We ran B3LYP-D4/C-PCM on the transition state in the aqueous cleavage of the Si-N bond of Si(CH3)3-NHSiH3 (a cluster model of SiCN) by H3PO4 (3 further explicit waters, etchant at 1 mol/L, direct path with no adduct; at this point: Si-O forms and Si-N breaks) and found that its Si–N distance to the leaving group is 1.990 Å, its magnitude of the imaginary vibrational frequency is 85 cm-1, its Si···O distance for the bond being formed is 2.389 Å and its angle between the incoming and leaving groups at the reaction center is 180 degrees.
When the reaction O-H* + MoCl5 → O-MoCl4* + HCl at a full inhibitor layer of acetic acid (bound by AcOH + OH* → C2H3O2* + H2O; 3.9 per nm²), less one molecule per cell, on amorphous Ta2O5 with 4.7 OH per nm² (1.27 nm² cell, gas at 10 Pa) is calculated with transition-state theory on rev-vdW-DF2//r²SCAN+rVV10 (remark: not checked against measurements; one patch of a glass that a learned potential made; the slab has a lower form; with estimated vibrations), the activation energy of the reaction from the adsorbed state, from the local Arrhenius slope at 400 °C is 1.05 eV, the log10 of the rate constant from the adsorbed state in s⁻¹ at 400 °C is 5.4, the log10 of the back-reaction rate constant in s⁻¹ at 400 °C is 6.8 and the log10 of the probability of reaction per gas-surface collision at 400 °C is -1.4.
When scission of surface-bound SiCl(CH3)3 into surface-bound SiCl(CH3)2 and CH3 on Co(0001) is calculated with optB88-vdW//rev-vdW-DF2 (remark: not checked against measurements), the reaction energy at infinite separation of the adsorbed species is -0.38 eV.
When the reaction [C5H4N]* + Mo(CO)6 → [C5H4N]Mo(CO)5* + CO at a full inhibitor layer of pyridine (bound by pyridine → C5H4N* + ½ H2; 4.6 per nm²) on Mo(110) (clean surface) (cell footprint 1.54 nm², gas pressure set to 10 Pa) is calculated with transition-state theory on r²SCAN+rVV10 (remark: not checked against measurements; a higher saddle may lie on the way; from a constrained structure, not a true saddle; with estimated vibrations), the activation energy of the reaction from the adsorbed state, from the local Arrhenius slope at 250 °C is 3.11 eV, the log₁₀ of the Arrhenius prefactor for the surface reaction starting from the adsorbed state, in s⁻¹, at 250 °C is 9.0, the log10 of the rate constant from the adsorbed state in s⁻¹ at 250 °C is -21.0, the log10 of the back-reaction rate constant in s⁻¹ at 250 °C is -5.9 and the log10 of the probability of reaction per gas-surface collision at 250 °C is -34.3.
We ran LAK + Landauer transport on Al substituting for Cu at the (211) twin boundary in θ-CuAl2 (1.36 solute atoms per nm²) (remark: the same calculation in r2SCAN missed its lab check on pure metals' clean boundaries; may include another fault beside the boundary; may not be converged) and found that its impurity-induced excess boundary resistance (resistance × area) is 0.022 fΩ m², its specific resistance is 0.969 fΩ m², its average electron reflection coefficient is 47.5 % and its ballistic Landauer conductance per unit area is 0.4898 ×10¹⁵ S/m².
We ran scalar-relativistic r²SCAN on an isolated neutral P–Nb atom pair (lowest-energy state found, with respect to the isolated atoms) (remark: not checked against measurements) and found that its E_int at R = 0.5 Å is 1173.1 eV, its E_int at R = 0.6 Å is 665.6 eV, its E_int at R = 0.7 Å is 410.7 eV, its E_int at R = 0.8 Å is 265.0 eV, its E_int at R = 0.9 Å is 172.0 eV and its E_int at R = 1 Å is 110.5 eV.
When the gas-phase dissociation SbEt2 → SbEt + C2H5 is calculated with PBE0-D3(BJ)//ωB97X-D3(BJ) (remark: not checked against measurements), the BDE(0 K) is 2.07 eV.
When an ordered monolayer of the phosphonic acid C6H7O3P (R-PO(OH)2 → RPO3H* + ½ H2, R = phenyl) on pristine TiN(100) (2-molecule cell, 4.48 molecules/nm²) is calculated with BEEF-vdW on rev-vdW-DF2 geometries (remark: not checked against measurements), the average reaction energy per adsorbate (uncoated surface and gas as reference, negative = favourable) is -2.63 eV and the surface work function prior to functionalisation is 3.14 eV.
When the etch step (*N)2SiF2 + H2S(g) → (*N)SiF2(SH) + *NH (H2S breaking the Si-N back bond; once the site has reacted with 1 HF; the site also has a dative bond to *NH2) on (0001) face of beta-Si3N4 carrying 6.0 NH2 and 6.0 NH groups per square nanometer (simulation cell of 1.50 nm²) is calculated with RPBE//r²SCAN+rVV10 (remark: not checked against measurements; other bonds change too), the ΔEr for the best of the sites examined (separated reactants to product) is -0.53 eV.
We ran HSE06 ΔSCF on r²SCAN geometries on an O atom (neighbours Zn at 1.89 Å (which has 3 O), Zn at 1.94 Å (3 O), Zn at 1.99 Å (4 O), In at 2.23 Å (6 O); 3.45 Å from the defect) at an O vacancy (charge +2; the missing O was bonded to 4 Zn; nearest metals Zn at 2.1 Å, Zn at 2.5 Å, Zn at 2.6 Å, Zn at 2.7 Å and Zn at 3.7 Å) in amorphous InZnO_x (In/Zn = 1/5) (remark: not checked against measurements; a learned potential made the glass; includes a lasting rearrangement of the glass; without the cell's charged background, about 0.2 eV higher per unit of positive charge) and found that its O 1s core-level binding energy shift relative to the O average in the defect-free film is 0.72 eV.
When A15 Mo3Si [Pm-3n] (monocrystalline, zero surface specularity, mean over crystallographic orientations) is calculated with PBEsol + a Boltzmann size-effect model (remark: not checked against measurements; its bulk resistivity comes from a calculation that missed its lab check), the electrical resistivity at T = 295 K for a square cross-section interconnect line with 5 nm width is 30.9 micro-ohm cm, the electrical resistivity at T = 295 K for a square cross-section interconnect line with 10 nm width is 21.4 micro-ohm cm, the electrical resistivity at T = 295 K for a square cross-section interconnect line with 20 nm width is 16.7 micro-ohm cm and the electrical resistivity at T = 295 K for a square cross-section interconnect line with 50 nm width is 14.1 micro-ohm cm.
When a H–O defect pair (H_i–O_i) in Si (charge 0, spin 1/2, about Cs symmetry, nucleus: H with 2 Si at 1.56 to 1.72 Å, part of the defect, 1.72 Å from the atom with the most spin) is calculated with HSE06 (remark: this charge is never the stable one; probably depends on the cell's size), the weakest principal component of the ¹H hyperfine interaction is -10.1 MHz, the ¹H hyperfine parameter A2 (principal values ordered by magnitude) is -35.3 MHz and the ¹H HFC Azz (principal value of largest magnitude) is -36.1 MHz.